Simulation summary

## Sc₃YMg₃, (0001) surface slab, roughly 13 angstroms thick, using the ordered phase's crystallographic axes, outermost magnesium atoms replaced by indium
r²SCAN results
computed band gap: 0.00 eV

## Pd₄ScCa₂Ge₃ (space group P-4m2, no. 115)
MACE-MPA-0 (machine-learned potential) results
G_VRH: 22.73 GPa
polycrystalline Young's modulus (Hill): 62.15 GPa
elastic stiffness c11: 97.75 GPa
elastic stiffness c12: 56.04 GPa
elastic stiffness c13: 72.37 GPa
elastic stiffness c33: 115.8 GPa